PET-OMat-S+D3(BJ) (machine-learned potential) run on BiSbSe₃ in R3m finished: C44 = 22.08 GPa, maximum zone-centre phonon frequency ω_max of the modelled cell = 196.3 cm⁻¹, Voigt-Reuss-Hill Poisson ratio ν_VRH = 0.288